According to LAK on r²SCAN geometries, an In atom (with a share of the trapped electrons; neighbours O at 2.08, 2.10, 2.17 and 2.27 Å; nearest metal In at 2.77 Å; 3.09 Å from the defect) at interstitial H (charge -1; as a hydroxyl; nearest metals Zn at 2.4 Å, Zn at 2.5 Å, In at 2.7 Å, In at 2.8 Å and In at 3.0 Å) in indium zinc oxide (amorphous, 2 In per 1 Zn) (remark: such values missed their lab check, which had only other elements; a learned potential made the glass; metals trap two of the electrons, and in HSE06 such forms are almost never as stable as charge +1; includes a lasting rearrangement of the glass) has a nuclear quadrupole interaction constant C_Q(¹¹⁵In) of 144 MHz and a ηQ of 0.14.